{"compound": "triclinic Bi₂O(SeO₄)₂", "space_group": "#2", "method": "r²SCAN", "calculated energy gap [eV]": 3.69}
{"compound": "tetragonal LuAu₄", "space_group": "#87", "method": "r²SCAN", "single-crystal elastic constant C16 [GPa]": -5.3}
{"compound": "rhombohedral TaTe₂", "space_group": "#160", "method": "r²SCAN+rVV10", "principal component of the electric field gradient at the tantalum site [×10²¹ V/m²]": -20.2, "η_Q(Ta)": 0.05, "Ta NQCC (absolute value) [MHz]": 1549, "highest ν_NQR(Ta) [MHz]": 332}
{"compound": "monoclinic Mg₂HfNb₃N₆", "space_group": "#12", "method": "r²SCAN", "E_form [eV/atom]": -1.39}
{"compound": "Tl3AsSe3", "space_group": "R3m", "method": "r²SCAN+rVV10", "K_0 [GPa]": 25}
{"compound": "monoclinic SrNiSi₂O₆", "space_group": "#15", "method": "r²SCAN+U", "effective mass of holes at 3° to the c-axis [m_e]": 4.2, "b-axis hole mass m_h,b [m_e]": 6.4, "hole eff. mass (3° from bc-plane normal) [m_e]": 34}
{"compound": "orthorhombic Sc₃MgC", "space_group": "#47", "method": "r²SCAN", "E_form [eV/atom]": -0.37}
{"compound": "monoclinic C₃H₈CaNO₇P", "space_group": "#4", "method": "r²SCAN+rVV10", "m_e* [m_e]": 4.10}
{"compound": "trigonal CsRbThCl₆", "space_group": "#163", "method": "r²SCAN+rVV10", "principal component of the electric field gradient at the chlorine site [×10²¹ V/m²]": 2.74, "η_Q(Cl)": 0.31, "Cl NQCC (absolute value) [MHz]": 5.40, "highest ν_NQR(Cl) [MHz]": 2.75}
{"compound": "Tl3Pb2SbS6", "space_group": "C2/m", "method": "r²SCAN+rVV10", "b-axis hole mass m_h,b [m_e]": 0.41, "effective mass of holes at an angle of 2° to [101] [m_e]": 0.50, "effective mass of holes at an angle of 4° to [10−1] [m_e]": 1.6}
{"compound": "monoclinic MgPdAu", "space_group": "#8", "method": "r²SCAN", "modulus of rigidity (G) [GPa]": 48.4, "Young's modulus [GPa]": 128, "ν": 0.33, "ρ [g/cc]": 11.2, "B [GPa]": 125, "Ranganathan–Ostoja-Starzewski anisotropy index": 0.79}
{"compound": "TlCuRhCl6", "space_group": "C2", "method": "r²SCAN+U+rVV10", "shortest Cu–Cl bond length [Å]": 2.32, "shortest Rh–Cl bond length [Å]": 2.33, "shortest Tl–Cl bond length [Å]": 3.06}
{"compound": "triclinic C₁₄H₁₄MoO₆", "space_group": "#2", "method": "r²SCAN + spin-orbit coupling", "hole-band spin splitting [meV]": 0.00, "k-linear spin-splitting coefficient of the valence band [eV Å]": 0.00, "magnitude of the conduction-band spin splitting [meV]": 0.00, "conduction band spin splitting parameter α_c [eV Å]": 0.00}
{"compound": "tetragonal HfZr₄C₄", "space_group": "#87", "method": "r²SCAN", "modulus of rigidity (G) [GPa]": 141, "Young's modulus [GPa]": 340, "ν": 0.20, "ρ [g/cc]": 7.54, "B [GPa]": 191, "Ranganathan–Ostoja-Starzewski anisotropy index": 0.03}
{"compound": "orthorhombic Sc₂V₃Ge₄", "space_group": "#62", "method": "r²SCAN", "mean net atomic charge of Sc from Bader analysis [e]": 1.50, "mean net atomic charge of V from Bader analysis [e]": 0.84, "mean net atomic charge of Ge from Bader analysis [e]": -1.38}
{"compound": "monoclinic RbGeH₃", "space_group": "#11", "method": "r²SCAN + spin-orbit coupling", "r2SCAN band gap with spin-orbit coupling [eV]": 2.71}
{"compound": "triclinic C₂₄H₁₆Br₄Cu₂FeN₈", "space_group": "#2", "method": "r²SCAN+rVV10", "K_0 [GPa]": 20}
{"compound": "TaMnB3", "space_group": "Cmcm", "method": "r²SCAN", "E_form [eV/atom]": -0.63}
{"compound": "monoclinic Ga₆SnTe₁₀", "space_group": "#5", "method": "r²SCAN+rVV10", "calculated minimum direct band gap with spin-orbit coupling [eV]": 0.87}
{"compound": "triclinic TlPbMnCl₆", "space_group": "#1", "method": "r²SCAN+U+rVV10", "Mn NQCC (absolute value) [MHz]": 15.1, "highest ν_NQR(Mn) [MHz]": 4.45}
{"compound": "cubic Hg₂Os₂O₇", "space_group": "#227", "method": "r²SCAN", "net magnetization [μ_B/atom]": 0.00}
{"compound": "orthorhombic V₅Zn", "space_group": "#65", "method": "r²SCAN", "DOS(E_F) [per eV per atom]": 1.21}
{"compound": "trigonal SrNbV₂O₈", "space_group": "#164", "method": "r²SCAN+U", "lightness (L*)": 39, "a* value": -1, "color parameter b*": -6, "CIE 1976 a,b chroma": 6}
{"compound": "tetragonal CaLaPd₅Si₂", "space_group": "#123", "method": "r²SCAN", "shortest Pd–Si bond length [Å]": 2.41, "minimum Si–Si interatomic distance [Å]": 2.41, "shortest La–Pd bond length [Å]": 2.99, "shortest Ca–Pd bond length [Å]": 3.17}